[HLE17] scheelite-type CaWO₄, (101) slab, slab thickness = 4.7 Å: CBM depth below vacuum = 4.08 eV
[DFT (r2SCAN)] ordered PbSe₀.₂₅Te₀.₇₅ [P1̄, no. 2]: V/N = 33.5 Å3/atom
[DFT-PBEsol] NpB₂ [P6/mmm, no. 191], neutral interstitial hydrogen atom (Hᵢ), periodic cell with 24 atoms: maximum displacement of a host atom from its unrelaxed position = 0.312 Å
[DFT (r2SCAN)] ordered CdSnAs₀.₅Sb₁.₅ [C2, no. 5], silver-on-cadmium substitution (Ag_{Cd}), 1 in every 8 substituted: unit-cell edge length a = 14.21 Å, b-axis lattice constant = 6.444 Å, cell parameter along the c axis = 6.404 Å, ⟨d_NN⟩ (dopant site, 4-fold coordination) = 2.692 Å, change in cell volume per atom = -0.971 %
[rMS-RPBEl] MnRhP [Pnma, no. 62], (001) slab, slab thickness = 14.0 Å: net spin moment = 1.12 μB per atom
[HISS] Ti4Ir3, (10-10) film, about 13 Å thick: work function = 3.71 eV
[DFT (r2SCAN)] HfZrO [P3m1], neutral O vacancy, 27-atom cell: mean density of states in a window of roughly ±0.4 eV centred on E_F = 0.337 states/eV per atom
[v2-sregTM] TaRhNi₄ [F4̄3m, no. 216], neutral antisite tantalum on the nickel sublattice (Ta_{Ni}), periodic cell with 24 atoms: mean density of states in a window of roughly ±0.4 eV centred on E_F = 0.898 states/eV per atom
[HISS] MgCdZnTe₃ [Imm2, no. 44], (010) slab, slab thickness = 8.9 Å: calculated direct gap E_g,dir = 2.950 eV
[DSH] Rb₄CuSi₂O₇ [P1̄, no. 2], neutral oxygen vacancy (V_{O}) (site 3 of 4), periodic cell with 28 atoms: calculated largest energy gap near the Fermi level = 4.324 eV, calculated occupied-unoccupied gap = 4.324 eV, total spin moment per cell = 2 Bohr magnetons, largest on-site spin moment = 0.868 Bohr magnetons
[SOGGA] KPtF₆ [R3̄m, no. 166], (112̄0) slab, slab thickness = 3.8 Å: calculated band gap = 0.00 eV
[DFT-PBEsol] Lu2SiO5 [P21/c], W substituting for Lu (site 2 of 2), 1 in 8 (remark: doubtful: two programs disagree under PBEsol): largest on-site spin moment = 1.564 Bohr magnetons